MnO [I-4m2], -0.75% biaxial strain in the (001) plane
functional: PBE+U
magnetization M: 0.00 μB/atom

cubic Fe$_6$Dy$_6$As$_{12}$P$_5$ [I$\bar{4}$3m]
functional: PBE
volume per atom: 19.1 A^3/atom

tetragonal ZnMgTe$_2$ [P$\bar{4}$m2], +0.8% biaxial strain parallel to (110)
functional: PBE+D3(BJ)
computed band gap E$_g$: 1.42 eV

tetragonal NiPtCo$_6$Fe$_6$ [P4mm], [100] axis strained uniaxially by +3%
functional: PBE
density of electronic states g(E) within roughly 0.4 eV on either side of the Fermi level: 0.856 states/eV per atom
spin polarisation near the Fermi level: -59.94 %
maximum atom-resolved spin moment: 2.812 μ_B
strain energy E$_s$: 3.441 meV/atom
σ (uniaxial, tension positive): 2.834 GPa

orthorhombic Zn$_2$Mg$_2$CaBa [Amm2]
functional: MACE-MPA-0 (machine-learned potential)
remark: without LO-TO splitting
highest Γ-point phonon frequency: 241 cm-1

orthorhombic AsNbO$_4$ [Pna2$_1$]
functional: PBEsol
length of lattice vector a: 5.440 Å
b-axis length: 4.899 Å
c: 11.81 Å
ρ: 4.890 g/cc
mean distance to the closest neighbouring atom: 1.856 Å
shortest center-to-vertex distance in the Nb coordination polyhedron: 1.843 Å

orthorhombic Al$_5$Ni$_3$CoRu [Amm2]
functional: r²SCAN+rVV10
density of electronic states g(E) within roughly 0.2 eV on either side of the Fermi level: 0.309 states/eV per atom
spin polarisation near the Fermi level: -1.18 %
maximum atom-resolved spin moment: 1.114 μ_B

GaInTe$_2$, atomically thin sheet
functional: rSCAN
remark: doubtful
electron affinity: 4.02 eV

tetragonal PbSnSi$_6$ [P$\bar{4}$2m]
functional: PBEsol
bulk modulus: 70 GPa

α-Ta$_2$C [P$\bar{3}$m1], -1.5% biaxial strain parallel to (0001)
functional: PBEsol
remark: without LO-TO splitting
highest Γ-point phonon frequency: 686 cm-1

rhombohedral TiAl$_2$CaO$_6$ [R32]
functional: MACE-MPA-0+D3(BJ) (machine-learned potential)
formation energy: -3.10 eV atom⁻¹

MgO, atomically thin sheet
functional: HSEsol
electron affinity: 1.71 eV